Crystal & Case & Theory & Remark & Result \\
\hline
amorphous In-Ga oxide (In:Ga = 1:2) & In atom (with a share of the trapped electrons; neighbours O at 2.13, 2.27, 2.31, 2.46 and 2.53 Å; nearest metal Ga at 2.64 Å; 1.68 Å from the defect) at an O vacancy (charge 0; the missing O was bonded to 2 In and 1 Ga; nearest metals Ga at 1.6 Å, In at 1.7 Å, In at 2.7 Å, In at 2.9 Å and Ga at 3.4 Å) & LAK on r2SCAN geometries & such values missed their lab check, which had only other elements; a learned potential made the glass & quadrupole coupling constant C_Q of ¹¹⁵In -392 MHz; quadrupolar asymmetry 0.53 \\
indium gallium oxide (amorphous, 3 In per 1 Ga) & In atom (bonded to 5 O; 3.84 Å from the defect) at an O vacancy (charge +2; the missing O was bonded to 2 In and 2 Ga; nearest metals Ga at 2.0 Å, Ga at 2.1 Å, In at 2.6 Å, In at 2.7 Å and In at 3.6 Å) & LAK on r2SCAN geometries & such values missed their lab check, which had only other elements; a learned potential made the glass & quadrupole coupling constant C_Q of ¹¹⁵In 198 MHz \\
amorphous mixed oxide of indium, gallium and zinc in the atomic proportions 4:1:1 & In atom (bonded to 6 O; 3.99 Å from the defect) at interstitial H (charge -1; as a hydroxyl; nearest metals Ga at 2.4 Å, In at 2.7 Å, In at 2.7 Å, In at 2.9 Å and In at 3.1 Å) & HSE06 on r2SCAN geometries & such values missed their lab check, which had only other elements; a learned potential made the glass; metals trap two of the electrons, and in HSE06 such forms are almost never as stable as charge +1; includes a lasting rearrangement of the glass & quadrupole coupling constant C_Q of ¹¹⁵In 190 MHz \\
indium zinc oxide (amorphous, 2 In per 1 Zn) & In atom (bonded to 5 O; 3.66 Å from the defect) at an O vacancy holding one H (charge +1; as H on metal; the missing O was bonded to 3 In and 1 Zn; nearest metals In at 2.3 Å, In at 2.4 Å, In at 2.4 Å, Zn at 2.7 Å and In at 2.9 Å) & LAK on r2SCAN geometries & such values missed their lab check, which had only other elements; a learned potential made the glass; the structure isn't a minimum in HSE06; includes a lasting rearrangement of the glass; the sign means little, as η is near 1 & quadrupole coupling constant C_Q of ¹¹⁵In 96 MHz \\